First-principles data

Crystal & Space group & System & Theory & Remark & Result \\
\hline
B2 RuSc (110) surface & Pm$\bar{3}$m & 13.4 Å film & r2SCAN & doubtful: it includes the strain energy of another functional's geometry & surface energy 1.97 J/m² \\
AuInSn & C2/m & (001) surface, 11.6 Å film & LDA & - & work function 4.37 eV \\
FeMgF$_{4}$ & Cmmm & - & PBEsol & - & bulk modulus 106 GPa \\
GaFe (110) surface & Pm$\bar{3}$m & 8.1 Å film & PBEsol & - & surface energy 1.48 J/m² \\
CdO & Fm-3m & Cl substituting for O, 1 in 16 & PBE+D3(BJ) & doubtful: it includes the strain energy of another functional's geometry & substitution energy 1.35 eV \\
CaC$_{2}$ & I4/mmm & neutral carbon-site vacancy (V$_\text{C}$), 48-atom cell & B3LYP & - & computed gap between filled and empty levels 0.000 eV; net spin moment of the cell 2.002 μB; largest spin moment on one atom 0.852 μB \\
zinc-blende SiC (110) surface & - & 12.4 Å film, hydrogen-capped & HSE06 & - & electron affinity 2.95 eV \\
Nb3MoS8 & Cm & sheet, 2 layers & PBE+D3(BJ) & - & density of states within about 0.2 eV of the Fermi level 0.506 states/eV per atom \\